Experimentally, Cs2TeI6 (Fm-3m) has a density of 4.7 g/cm³ (cubic). r2SCAN+rVV10 gives Cs2TeI6 (Fm-3m) a density of 4.81 g/cm³, an energy above competing phases of -81 meV/atom and a cohesive energy of 2.37 eV/atom.
In experiments on BeThN2 (hexagonal), the density is 9.464 g/cm³ (X-ray density). r2SCAN+rVV10 predicts that BeThN₂ (Cmc2₁) has a density of 7.97 g/cm³ and a cohesive energy of 6.54 eV/atom.
r²SCAN predicts that V₅P₃ (P6₃/mcm) has a density of 5.81 g/cm³, an energy above competing phases of 63 meV/atom, a cohesive energy of 5.04 eV/atom and a states at Fermi level of 0.78 per eV per atom.
r2SCAN+rVV10 gives RbKO (F-43m) a density of 3.37 g/cm³ and a cohesive energy of 2.69 eV/atom.
r2SCAN+rVV10 predicts that PbGeSe2 (R-3m) has a density of 7.18 g/cm³, an energy above competing phases of 68 meV/atom and a cohesive energy of 3.53 eV/atom.
Experiment gives Ca2Al2O5 (Ima2) a density of 3.481 g/cm³ (X-ray density). r²SCAN gives Ca₂Al₂O₅ (Ima2) a density of 3.50 g/cm³, an energy above competing phases of -2 meV/atom and a cohesive energy of 6.15 eV/atom.
In experiments on Li2SrSiS4 (I-42m), the density is 2.661 g/cm³ (tetragonal, X-ray density). r²SCAN predicts that Li2SrSiS4 (I-42m) has a density of 2.61 g/cm³, an energy above competing phases of -25 meV/atom and a cohesive energy of 4.26 eV/atom.
r2SCAN+rVV10 predicts that HgGa2Se2 (P-6m2) has a density of 6.29 g/cm³, an energy above competing phases of 43 meV/atom and a cohesive energy of 2.94 eV/atom.